formula	expt.	method	remark	result
amorphous Zr0.9Ta0.1O2.05 on Si	-	dielectric-dependent PBE0	a learned potential made the glass; this method failed its lab check	calculated energy gap of the insulator 5.444 eV
a-HfO2 with a crystalline V3Hf overlayer, with 7 interfacial O atoms per nm²	-	r²SCAN	a learned potential made the glass	Φm,vac (separated metal slab) 4.090 eV; unrelaxed interfacial separation energy per unit area 2.848 J/m^2
LaSi2/AlSb(110)	-	r²SCAN with HSE06 band edges	this method failed a lab check: a barrier's change between two contacts on one III–V crystal; this method failed a lab check: a barrier's change between two nitrides or other such compounds on Si or Ge	electron injection barrier 0.77 eV; hole injection barrier 0.80 eV
R-3c LaAlO3(10-14) on Fm-3m CsH(110)	-	r²SCAN+rVV10 with HSE06 band edges	-	barrier height for holes going from LaAlO3 to CsH -1.03 eV; barrier height for electrons going from CsH to LaAlO3 0.99 eV
cubic GaN(111)A/ScCl3(0001)	-	r²SCAN+rVV10 with HSE06 band edges	-	barrier height for holes going from GaN to ScCl3 0.01 eV; barrier height for electrons going from ScCl3 to GaN -2.13 eV
HfW2(110)/cubic ZnS(110) contact	-	r²SCAN+rVV10 with HSE06 band edges	this method failed a lab check: a barrier's change between two metals on one substrate	electron injection barrier 0.81 eV; hole injection barrier 2.59 eV
ZrSi2/O-terminated diamond(100)	-	r²SCAN with HSE06 band edges	this method failed its lab check	electron injection barrier 3.19 eV; hole injection barrier 2.11 eV
vertical MoxW1−xTe2 (x = 0.5)/ZrSeS heterostructure of monolayers	-	HSE06 with r²SCAN's spin-orbit shift	unreliable, as it has next to no gap	calculated energy gap of ZrSeS 1.376 eV; calculated energy gap of Mo0.5W0.5Te2 1.286 eV
Ba(110) on Sc2O3(110) (bixbyite structure)	-	r²SCAN+rVV10	-	equilibrium interface separation deq 2.25 Å
PbSe(100)/ZnGa2O4(100)	-	r²SCAN+rVV10 with HSE06 band edges	-	barrier height for holes going from PbSe to ZnGa2O4 3.70 eV
I4/mmm SrGa4(112) on P63cm GdInO3(10-10)	-	r²SCAN+rVV10 with HSE06 band edges	this method failed a lab check: a barrier's change between two metals on one substrate; 4f levels left out	electron injection barrier 0.33 eV; hole injection barrier 3.21 eV
ZnO(11-20) on top of cubic ZnS(100)	-	r²SCAN+rVV10	-	W_sep 1.41 J/m^2; closest approach of atoms across the junction 1.92 Å; interfacial dipole step Δ_dip 0.41 eV
Zr3Si(100)/Sr2ZnN2(001) contact	-	r²SCAN+rVV10 with HSE06 band edges	this method failed a lab check: a barrier's change between two metals on one substrate	electron injection barrier 0.25 eV; hole injection barrier 1.37 eV
hexagonal CdS(10-10)/Ba3In2O6(001)	-	r²SCAN+rVV10 with HSE06 band edges	-	barrier height for holes going from CdS to Ba3In2O6 0.21 eV; barrier height for electrons going from Ba3In2O6 to CdS 0.29 eV
ZrPd3/ZnO(000-1)	-	r²SCAN	-	interfacial energy γ -0.42 J/m^2
Sr0.5Pb0.5Zr0.25Ge0.75O3/CaZrxSn1−xO3 (x = 0.5) heterojunction, (001) orientation, at the in-plane lattice constant of SrTiO3	-	a dielectric-dependent hybrid + spin-orbit coupling	this method failed a lab check: barrier for electrons	barrier height for electrons going from Sr0.5Pb0.5Zr0.25Ge0.75O3 to CaZr0.5Sn0.5O3 1.810 eV
AlAs(110)/ZnSe(110)	the interface of ZnSe with AlAs: valence band offset = 0.4 eV (AlAs's edge is the higher)	r²SCAN+rVV10 with HSE06 band edges	-	barrier height for holes going from AlAs to ZnSe 0.57 eV; barrier height for electrons going from ZnSe to AlAs 0.20 eV
Rh(110) on top of SiGe(110)	-	r²SCAN+rVV10	this method failed a lab check: work of separation	W_sep 4.37 J/m^2
Hf(0001)/tetragonal PbTiO3(100) contact	-	r²SCAN+rVV10 with HSE06 band edges	this method failed a lab check: a barrier's change between two metals on one substrate	electron injection barrier 0.17 eV; hole injection barrier 2.69 eV
SrCl2(110)/BaSiF6(10-10)	-	r²SCAN+rVV10 with HSE06 band edges	-	barrier height for holes going from SrCl2 to BaSiF6 3.97 eV; barrier height for electrons going from BaSiF6 to SrCl2 0.30 eV
PtGe2(110) on top of BaBiO3(111)	-	r²SCAN+rVV10	-	d_min (film–substrate) 1.77 Å; interface dipole (ID) 0.41 eV
Mo3Ga(100)/CaGe2O5(100) contact	-	r²SCAN+rVV10 with HSE06 band edges	this method failed a lab check: a barrier's change between two metals on one substrate	electron injection barrier 1.20 eV; hole injection barrier 3.47 eV
AlGaAs2(100) [zincblende (110)]/Si(110), lattice match 2	-	HSE06	not checked against measurements	barrier height for holes going from AlGaAs2 to Si -0.21 eV; barrier height for electrons going from Si to AlGaAs2 0.43 eV
InAs/Al0.125Ga0.875As0.25Sb0.75 on InAs(001)	-	HSE06 + spin-orbit coupling	-	barrier height for electrons going from InAs to Al0.125Ga0.875As0.25Sb0.75 0.695 eV; barrier height for holes going from InAs to Al0.125Ga0.875As0.25Sb0.75 -0.476 eV; calculated energy gap of InAs 0.300 eV; calculated energy gap of Al0.125Ga0.875As0.25Sb0.75 0.519 eV